Simulation summary

With DFT (r2SCAN), we obtain for InSTl (C2/m, no. 12) a S-site bond length averaged over the 6 nearest neighbours of 2.933 Å.